* TiMn4Co10Ga5 in R-3m: DFT (r2SCAN) density of electronic states at ε_F 0.43 per eV per atom
* Li₉Mg₃P₄O₁₆F₃ in P6₃: DFT (r2SCAN) volume 9.8 Å^3/atom